Simulation summary

We ran r²SCAN on In12C2P3N (P1) (-1.2% isotropic strain within the (001) plane) and found that its maximum distance from N to its first-shell neighbors is 2.574 Å and its strain perpendicular to the (001) plane is 1.352 %.

When C8H10N2O3 (Cc) (at a pressure of 8 GPa) is calculated with r2SCAN+D3(BJ), the maximum distance from N to its first-shell neighbors is 1.350 Å and the relative volume change is -23.95 %.

When C6H10INO2 (P-1) is calculated with r2SCAN+D3(BJ), the maximum distance from N to its first-shell neighbors is 1.021 Å.

When C6H8N8O8 (C2/m) (at a pressure of 3 GPa) is calculated with HSE06+D3, the maximum distance from N to its first-shell neighbors is 1.403 Å and the relative volume change is -10.42 %.

When C10H6Br2AgI4N2 (P-1) is calculated with r2SCAN+D3(BJ), the maximum distance from N to its first-shell neighbors is 1.338 Å.

We ran r2SCAN+D3(BJ) on C7H11NO4 (P21) (at a pressure of 4 GPa) and found that its maximum distance from N to its first-shell neighbors is 1.463 Å and its relative volume change is -13.01 %.

We ran HSE on Y2GaAlN4 (C2/m) (uniaxial strain ε = -0.5% along [010]) and found that its maximum distance from N to its first-shell neighbors is 2.361 Å and its mean strain normal to the load axis is 0.193 %.

When C22H16N2 (P21/c) (at 2 GPa) is calculated with HSE06+D3, the maximum distance from N to its first-shell neighbors is 1.338 Å and the relative volume change is -12.33 %.

We ran r2SCAN+D3(BJ) on C6H12AgN2O8 (P-1) (-2.4% isotropic strain within the (001) plane) and found that its maximum distance from N to its first-shell neighbors is 1.344 Å and its strain perpendicular to the (001) plane is 2.898 %.

When HgN6 (P21/c) (-1.5% isotropic strain within the (100) plane) is calculated with rev-vdW-DF2, the maximum distance from N to its first-shell neighbors is 1.230 Å and the strain perpendicular to the (100) plane is 1.223 %.

When Hf4ZrTiN4O6 (Cm) (at a pressure of 6 GPa) is calculated with r²SCAN, the maximum distance from N to its first-shell neighbors is 2.197 Å and the relative volume change is -2.908 %.

When Ti2MoN3 (Immm) (at 12 GPa) is calculated with r²SCAN, the maximum distance from N to its first-shell neighbors is 2.177 Å and the relative volume change is -3.494 %.

We ran r2SCAN+D3(BJ) on C2H7N3S2 (P-1) (at 1 GPa) and found that its maximum distance from N to its first-shell neighbors is 1.445 Å and its relative volume change is -4.073 %.

When Hf3GeN (Cmcm) (-1.6% isotropic strain within the (100) plane) is calculated with r²SCAN, the maximum distance from N to its first-shell neighbors is 2.287 Å and the strain perpendicular to the (100) plane is 1.543 %.

We ran r2SCAN+D3(BJ) on C4H5N3O2 (P1) (at a pressure of 1 GPa) and found that its maximum distance from N to its first-shell neighbors is 1.454 Å and its relative volume change is -5.566 %.

We ran HSE06+D3 on C2N4O4S3 (C2/c) (-3% isotropic strain within the (001) plane) and found that its maximum distance from N to its first-shell neighbors is 1.562 Å and its strain perpendicular to the (001) plane is 1.854 %.

When Al5GaN5As (P1) is calculated with HSE, the maximum distance from N to its first-shell neighbors is 2.040 Å.

We ran r2SCAN+D3(BJ) on C6H22Br4N2Sn (P-1) (at a pressure of 4 GPa) and found that its maximum distance from N to its first-shell neighbors is 1.032 Å and its relative volume change is -16.63 %.

When C3H3BrN2O3 (P21/m) (+1% biaxial strain in the (001) plane) is calculated with HSE06+D3, the maximum distance from N to its first-shell neighbors is 1.378 Å and the strain perpendicular to the (001) plane is -0.367 %.

We ran r²SCAN on Ti7C2N5 (C2/m) (at a pressure of 12 GPa) and found that its maximum distance from N to its first-shell neighbors is 2.128 Å and its relative volume change is -3.825 %.

When Zr4N3 (Cmmm) (-1.2% isotropic strain within the (001) plane) is calculated with r²SCAN, the maximum distance from N to its first-shell neighbors is 2.296 Å and the strain perpendicular to the (001) plane is 0.894 %.

When C14H10N4O4 (P-1) is calculated with HSE06+D3, the maximum distance from N to its first-shell neighbors is 1.334 Å.

We ran HSE06+D3 on C6H18N8O6S2 (P-1) (-1.2% isotropic strain within the (001) plane) and found that its maximum distance from N to its first-shell neighbors is 1.024 Å and its strain perpendicular to the (001) plane is 0.751 %.

When C7H7NO3S (P-1) (at a pressure of 2 GPa) is calculated with r2SCAN+D3(BJ), the maximum distance from N to its first-shell neighbors is 1.231 Å and the relative volume change is -9.785 %.